| Formula | Symmetry | Case | Method | Remark | Result |
|---|---|---|---|---|---|
| the gas-phase dissociative electron attachment e⁻ + AlMe3(AsH3) → AlMe2(AsH3) + CH3⁻ | - | - | ωB97M-V//ωB97X-D3(BJ) | not checked against measurements | 0 K thermochemical threshold energy 3.65 eV |
| diamond cubic silicon | - | H_i center | G0W0@r2SCAN + r2SCAN relaxation energies | not converged with the cell's size; not checked against measurements | transition level ε(+1/−1) measured from the VBM 0.93 eV |
| amorphous SiO2 after drying, with 1.4 free OH/nm² and exposed, strained Si centers | - | surface Si atom (bonded to 3 O, and to N of the adsorbate; 1.4 Å below the adsorbate-free surface's top heavy atom) beside reacted SiH2(NEt2)2 (split into C4H12NSi (on O) and C4H10N (on Si)), surface coverage 0.69 nm⁻² | r2SCAN on r2SCAN+rVV10 geometries | one small patch, and a learned potential made the glass; the surface is metastable, as it has a lower form; other products may be lower | net Bader charge of the silicon atom in the ground state 3.20 e; final-state partial charge on Si from Bader analysis, including the charge of the core hole 3.38 e |
| gas-phase reaction GaCl2(NiPr2) → GaHCl2 + iPrN=CMe2 | - | - | ωB97M-V//PBE0-D3(BJ) | not checked against measurements | ΔrH(298 K) 104.4 kJ mol⁻¹; Gibbs free energy change of the reaction at 298 K and 1 bar 47 kJ mol⁻¹; Gibbs free energy change of the reaction at 500 K and 1 bar 6 kJ mol⁻¹; Gibbs free energy change of the reaction at 700 K and 1 bar -35 kJ mol⁻¹ |
| dicopper oxide (Cu2O) | Pn-3m | Sr_Cu center | DD-RSH-CAM | a further charge may be stable; this method missed its lab check | upper limit of the stable charge-state range 1 e; lowest stable defect charge state 0.00 e |
| the reaction SiHN(CH3)2* → N(CH3)2* + SiH* on Si-terminated HfSi(210) (axes b < c < a) | - | - | RPBE//rev-vdW-DF2 | not checked against measurements | ΔEr (each adsorbed species calculated separately) 0.50 eV |
| the reaction Ru(acac)(CO)* → Ru(acac)* + CO* on Ru(10-15) | - | acac: acetylacetonate | harmonic transition-state theory on r2SCAN+rVV10//rev-vdW-DF2 | the same calculation in rev-vdW-DF2 missed its lab check on barriers | log10 of the forward rate constant in s⁻¹ at 200 °C 11.1; log10 of the forward rate constant in s⁻¹ at 300 °C 11.4; log10 of the forward rate constant in s⁻¹ at 400 °C 11.6; log10 of the reverse rate constant in s⁻¹ at 300 °C, per site at unit coverages 10.5 |
| IGZO (InGaZnO4) | P2/m | Co_Ga center, chemically ordered cations, lowest-energy relaxed structure in each charge state | HSE | the spin is unsure; not checked against measurements | trace of the relaxation volume tensor for q = +1, EF at the VBM -0.6 Å3; defect relaxation volume in charge state +1 at EF = E_CBM 3.1 Å3 |
| β-Ga2O3 | C2/m | P on O's site, charge 0, spin 1/2, on the O site with 3 Ga at a mean 1.91 Å, about Cs symmetry, nucleus: Ga with 6 O at 1.94 to 2.08 Å, 4.51 Å from the atom with the most spin, mean of 2 alike | HSE | this charge is never the stable one; the isotropic part lacks core polarization | gallium-69 hyperfine parameter along the principal axis of weakest coupling 16.2 MHz; ⁶⁹Ga A-tensor eigenvalue of intermediate magnitude 16.5 MHz; largest-magnitude principal value of the ⁶⁹Ga hyperfine tensor 21.9 MHz |
| ferroelectric lithium tantalate | R3c | Si_O center, dopant-favourable growth limit, (Δμ_Si, Δμ_O) = (-0.76, -4.2) eV with respect to the elements | r2SCAN with HSE06 band edges | an unsure finite-size correction; not checked against measurements | energy of formation for net charge +6 with the electron chemical potential at the VBM -19.53 eV; energy of formation for net charge +5 with the electron chemical potential at the VBM -15.24 eV; formation energy ΔEf with the Fermi level at the center of the bandgap -3.22 eV |
| polar o-Hf0.5Zr0.5O2 with 3.12% of the cations replaced by Ca and 1.56% of the O sites left vacant as compensation | - | (111) thin film, in-plane biaxial strain +1%, one Zr16Hf15CaO63 quasirandom supercell, homogeneous ferroelectric switching along the Pbcm path in which O²⁻ penetrates the cation planes | HSE06 on r2SCAN+rVV10 geometries | - | theoretical electronic band gap (at the transition state) 4.98 eV |
| reaction Cu(dmap)2* + H* → Cu(dmap)* + Hdmap* on Cu(111) | - | Hdmap: 1-dimethylamino-2-propanol, dmap: 1-dimethylamino-2-propoxide | harmonic transition-state theory on optB88-vdW//rev-vdW-DF2 | the same calculation in rev-vdW-DF2 missed its lab check on barriers; the saddle is only one stage's, and another may be higher; DFT didn't follow the whole path | log10 of the forward rate coefficient in s⁻¹ per surface site at 200 °C, for unit coverages of the reactants 5.6; log10 of the forward rate coefficient in s⁻¹ per surface site at 300 °C, for unit coverages of the reactants 7.0; log10 of the forward rate coefficient in s⁻¹ per surface site at 400 °C, for unit coverages of the reactants 8.0; log10 of the reverse rate constant in s⁻¹ at 300 °C, per site at unit coverages 6.4 |
| intralayer S interstitial in free-standing monolayer Janus 2H-MoSSe | - | - | rev-vdW-DF2 | the same atoms are lower as another defect; not checked against measurements | binding energy of the free neutral atom to the sheet (positive if bound) -1.52 eV |
| bond scission of adsorbed WOCl that gives WO* and Cl* on tungsten (110) | - | - | harmonic transition-state theory on RPBE//rev-vdW-DF2 | - | log10 of the forward rate constant in s⁻¹ at 200 °C 4.3; log10 of the forward rate constant in s⁻¹ at 300 °C 5.8; log10 of the forward rate constant in s⁻¹ at 400 °C 6.8; log10 of the reverse rate constant in s⁻¹ at 300 °C, per site at unit coverages 11.7 |
| tantalum metal (Ta) | Im-3m | surface step with line direction [1-10] on the (110) plane, mean for Ta atoms coordinated by 10 atoms within 3.41 Å, non-reconstructed (9 9 -2) vicinal with single-height steps separating terraces of width 14.8 Å | GGA-PBEsol | - | outward displacement from the bulk position normal to the vicinal surface -0.11 Å; average relative bond-length change Δd/d_bulk -1.2 %; mean energy of the filled d states (EF set to zero) -1.55 eV |
| TiN(100) (clean surface) | - | C atom (bonded to O and Mo; one of 5 alike) of intact adsorbed Mo(CO)6, surface coverage 0.86 nm⁻² | r2SCAN ΔSCF on r2SCAN+rVV10 geometries | not checked against measurements | initial-state part of the C 1s shift (relative to C bonded to O and Mo in gaseous hexacarbonylmolybdenum, after adding the adsorbate-free surface's work function) -1.16 eV |